Computed values

According to r²SCAN, the ordered Zr2Ge0.5Si0.5(101) surface (P4/mcc) (6.2 Å film) has a WF of 3.24 eV.
At the HSE level, the LaAu2Ag2(100) surface (I4/mmm) (8.0 Å film) shows a WF of 3.43 eV.